{"formula": "CrGaGeS5", "sg": "Pmn2_1", "xc": "r2SCAN+rVV10", "formation enthalpy [eV/atom]": -0.72}
{"formula": "PtO", "sg": "Pmmm", "measured": "PtO (P42/mmc): formation enthalpy = -71.2 kJ/mol (298 K)", "xc": "r2SCAN", "formation enthalpy [eV/atom]": -0.41}
{"formula": "Nb15FeO11", "sg": "P4/mmm", "xc": "r2SCAN", "formation enthalpy [eV/atom]": -1.74}
{"formula": "Ag2GaAlO4", "sg": "C2/m", "xc": "r2SCAN", "formation enthalpy [eV/atom]": -1.80}
{"formula": "Ta10Ca21Te41", "sg": "C2/m", "case": "no spin", "xc": "r2SCAN", "formation enthalpy [eV/atom]": -1.26}
{"formula": "LaAsSe", "sg": "Pnma", "xc": "r2SCAN+rVV10", "formation enthalpy [eV/atom]": -1.80}
{"formula": "L12 PtFe3", "sg": "Pm-3m", "xc": "r2SCAN", "formation enthalpy [eV/atom]": -0.15}
{"formula": "Ni4MgS5", "sg": "I-4", "xc": "r2SCAN+rVV10", "formation enthalpy [eV/atom]": -0.60}
{"formula": "ZrO2", "sg": "Pbcn", "measured": "ZrO2 (baddeleyite, P21/c): formation enthalpy = -1100.6 kJ/mol (298 K)", "xc": "r2SCAN+U", "formation enthalpy [eV/atom]": -3.80}
{"formula": "Ag3Cu2F9", "sg": "R-3c", "xc": "r2SCAN", "formation enthalpy [eV/atom]": -1.44}
{"formula": "NbLuO3", "sg": "P1", "xc": "r2SCAN", "formation enthalpy [eV/atom]": -3.29}
{"formula": "Nb2La3Ge2", "sg": "Pmmm", "xc": "r2SCAN", "formation enthalpy [eV/atom]": -0.32}